Calculated properties

We ran r2SCAN with the coupling to phonons on WC-type RuB (spin-orbit: if heavy) and found that its Sommerfeld coefficient γ (r2SCAN, SOC-corrected where applicable) is 1.47 mJ/(mol K²).
We ran r2SCAN with the coupling to phonons on NaC6 (space group R3m) (spin-orbit: if heavy) and found that its Sommerfeld coefficient γ (r2SCAN, SOC-corrected where applicable) is 8.15 mJ/(mol K²).
When MgPdAs (space group F-43m) (spin-orbit: if heavy) is calculated with r2SCAN with the coupling to phonons, the Sommerfeld coefficient γ (r2SCAN, SOC-corrected where applicable) is 5.48 mJ/(mol K²).
When Ti3NbN4 (space group P3m1) is calculated with r2SCAN with the coupling to phonons, the Sommerfeld coefficient γ (r2SCAN, SOC-corrected where applicable) is 13.11 mJ/(mol K²).
When RbMnN2 (space group Fd-3m) is calculated with r2SCAN with the coupling to phonons, the Sommerfeld coefficient γ (r2SCAN, SOC-corrected where applicable) is 7.24 mJ/(mol K²).
We ran r2SCAN with the coupling to phonons on Li3BO (space group R-3m) (spin-orbit: if heavy) and found that its Sommerfeld coefficient γ (r2SCAN, SOC-corrected where applicable) is 0.99 mJ/(mol K²).
When PdBe2 (space group R-3m) (spin-orbit: if heavy) is calculated with r2SCAN with the coupling to phonons, the Sommerfeld coefficient γ (r2SCAN, SOC-corrected where applicable) is 3.00 mJ/(mol K²).
We ran r2SCAN with the coupling to phonons on Mg2InB2 (space group R-3m) (spin-orbit: if heavy) and found that its Sommerfeld coefficient γ (r2SCAN, SOC-corrected where applicable) is 3.75 mJ/(mol K²).